Q: What does the study of doping limits (r2SCAN+rVV10, against HSE06's band edges) give for BaHfN$_{2}$ (P4/nmm)?
A: The p-type pinning energy relative to the VBM is 0.25 eV, the n-type pinning energy below the CBM is -0.96 eV and the larger of the n-type and p-type doping limits is 0.25 eV.